Calculated properties

1. shorted Hf0.5Zr0.5O2-based FeCAP (Pca21 phase, (111) orientation) with Al(111) electrodes, 6 cation planes thick, ordered alloy, fcc Al strained to fit the film, abrupt single-domain model, polarization counted from cubic fluorite, at the interface that the polarization points away from: r2SCAN+rVV10 (remark: not checked against measurements) Zr(film)–Al(electrode) contacts per unit interface area 8.8 per nm², shortest Zr(film)–Al(electrode) distance 3.38 Å, avg. contact length, film Zr to electrode Al 3.39 Å